DFT results

According to LDA, UAs2 (uranium diarsenide) (space group Pnma) has a DOS near EF (about ±0.4 eV) of 2.017 states/eV per atom, a degree of spin polarisation around EF of 72.12 % and a maximum local spin moment of 1.672 Bohr magnetons. Experiment gives UAs2 (tetragonal, P4/nmm) an ordered moment of 1.6 μB (for U, neutron diffraction).
According to LDA, TiRu2NiAl2 (space group P4mm) has a DOS near EF (about ±0.4 eV) of 0.417 states/eV per atom.
According to r²SCAN+rVV10+SOC, a W-on-Sc substitution in Mg6LaSc (space group P4/mmm) (1 in every 4 substituted) has a DOS near EF (about ±0.4 eV) of 0.568 states/eV per atom.
At the r2SCAN level, Ta2Mo (space group P4/nmm) shows a DOS near EF (about ±0.4 eV) of 0.886 states/eV per atom.
At the HSE06 level, K2ZrTaO6 (space group Fm-3m) shows a DOS near EF (about ±0.4 eV) of 0.394 states/eV per atom.
At the LDA level, a vanadium-on-W substitution (next to 4 Ti and 10 W) in Ti2W7 (space group P-3m1) (1 in every 28 substituted) shows a DOS near EF (about ±0.4 eV) of 0.749 states/eV per atom.
According to PBEsol, a neutral H interstitial defect in SrPd4Bi2 (space group I4/mcm) (supercell of 28 atoms) has a DOS near EF (about ±0.4 eV) of 0.473 states/eV per atom.
At the HSE12s level, Ru4BeSn7 (space group Cm) (intermediate defect pair) shows a DOS near EF (about ±0.4 eV) of 0.425 states/eV per atom.
According to HSE06, ZrNbAlC (space group P-6m2) has a DOS near EF (about ±0.4 eV) of 0.285 states/eV per atom.
According to optB88-vdW, neutral antisite Cu on the Ca sublattice (next to 6 Au and 2 Cu) in Ca6Au5Cu (space group C2/m) (supercell of 36 atoms) has a DOS near EF (about ±0.4 eV) of 0.596 states/eV per atom.
At the HSE12 level, a Si-on-Ru substitution in RuB2 (ruthenium diboride) (space group Pmmn) (dopant: Si, 12.5%) shows a DOS near EF (about ±0.4 eV) of 0.148 states/eV per atom.
At the LDA level, Ag2PdCd (space group P4/mmm) shows a DOS near EF (about ±0.4 eV) of 0.272 states/eV per atom.
At the r²SCAN+SOC level, an As-on-Si substitution (site 2 of 4) in Ba2Mg3Si4 (space group P-1) (1 in every 16 substituted) shows a DOS near EF (about ±0.4 eV) of 0.235 states/eV per atom.
At the HISS level, Sc substituting for Ti (site 2 of 2) in Ti4InC2P (space group P-6m2) (1 in 16) shows a DOS near EF (about ±0.4 eV) of 0.336 states/eV per atom.
At the r2SCAN level, Hf3Zr3C2P2 (space group Cm) shows a DOS near EF (about ±0.4 eV) of 0.376 states/eV per atom and a formation energy referenced to the Cmcm phases of Zr3CP and Hf3CP of 0.718 meV atom⁻¹.
At the r2SCAN level, a Pd-on-Sn substitution in A15 V3Sn (space group Pm-3n) (1 in every 8 substituted) shows a DOS near EF (about ±0.4 eV) of 1.204 states/eV per atom.
At the HISS level, SrAuP (space group P-6m2) shows a DOS near EF (about ±0.4 eV) of 0.105 states/eV per atom.
According to HSE06, Ir4Co6NiPtAl4 (space group Fmmm) has a DOS near EF (about ±0.4 eV) of 0.250 states/eV per atom, a degree of spin polarisation around EF of -26.51 % and a maximum local spin moment of 2.079 Bohr magnetons.
According to HSEsol, a Ga-on-Al substitution in InAlTe3 (space group R3m) (1 in every 7 substituted) has a DOS near EF (about ±0.4 eV) of 0.032 states/eV per atom.
At the HSEsol level, a vanadium-on-Ti substitution (next to 3 C) in Ti4Ga2CN (space group P-3m1) (1 in every 16 substituted) shows a DOS near EF (about ±0.4 eV) of 0.290 states/eV per atom.
At the PBEsol level, a Ga-on-Al substitution in TaIr3Al2 (space group P4/mmm) (1 in every 8 substituted) shows a DOS near EF (about ±0.4 eV) of 0.300 states/eV per atom.
At the HISS level, HfPdSi (space group P21/m) shows a DOS near EF (about ±0.4 eV) of 0.186 states/eV per atom.
At the HSE06 level, Sn at a substitutional site (site 1 of 2) in 4H hexagonal metallic silver (1 in every 36 substituted) (remark: doubtful) shows a DOS near EF (about ±0.4 eV) of 0.226 states/eV per atom.
At the PBEsol level, a Ga-on-Sn substitution (site 1 of 2) in MoPd12Sn3 (space group P4/mmm) (1 in every 6 substituted) shows a DOS near EF (about ±0.4 eV) of 0.486 states/eV per atom, a degree of spin polarisation around EF of 12.48 %, a total magnetic moment per cell of 1.652 Bohr magnetons and a maximum local spin moment of 0.629 Bohr magnetons.